Simulation summary

formula & space group & system & functional & remark & result \\
\hline
NbTiC$_{2}$ & R-3m & - & r²SCAN & - & DOS within ~0.4 eV of E$_{F}$ 0.294 states/eV per atom \\
antifluorite Li2S & Fm-3m & (111) surface, 9.9 Å film & PBEsol & - & surface energy γ 0.38 J m⁻² \\
FeAsS & P21/c & (010) surface, 14.0 Å film & PET-OMat-S (machine-learned potential) & - & surface energy γ 1.04 J m⁻² \\
tantalum tetratelluride (TaTe$_{4}$) & P4/mcc & (100) surface, t$_{film}$ = 6.6 Å & PET-OMat-S (machine-learned potential) & - & surface energy γ 0.05 J m⁻² \\
ZnSr$_{2}$N$_{2}$ & I4/mmm & Y dopant on a Sr site ($\mathrm{Y_{Sr}}$), 1-in-10 replacement & r²SCAN & - & net μ$_{spin}$ per cell 0.999 μB; highest spin magnetic moment among all atomic sites 0.110 μB \\
TiHfN$_{2}$Cl$_{2}$ & Pmm2 & 2D slab, layer count 2 & PBE+D3(BJ) & - & cleavage energy 0.29 J m⁻² \\
TiHf$_{5}$C$_{6}$(100) surface & C2/m & t$_{film}$ = 4.8 Å & PBEsol & - & average distance from each atom to its closest neighbor 2.220 angstrom; slab thickness between the outermost nuclei 3.150 angstrom; shortest interatomic contact 2.195 angstrom \\
FeNi(11-20) surface & P-6m2 & t$_{film}$ = 8.6 Å & PBEsol & doubtful & spin polarisation of the electronic states near the Fermi level -70.64 % \\
WTiC(11-20) surface & P3m1 & t$_{film}$ = 7.5 Å & PBEsol & - & surface energy γ 3.61 J m⁻² \\
Ge$_{2}$SSe & P2$_{1}$/m & 2D slab, layer count 1 & r²SCAN+rVV10+SOC & doubtful: it includes the strain energy of another functional's geometry & E$_{form}$ -0.12 eV atom⁻¹ \\
SnGeSi(001) surface & C2/m & 10.6 Å thick hydrogen-passivated film & PBEsol & - & ionization potential 4.65 eV \\
rock-salt ZnO & Fm-3m & (110) surface, 10.6 Å film & PBE & doubtful: it includes the strain energy of another functional's geometry & surface energy γ 1.39 J m⁻² \\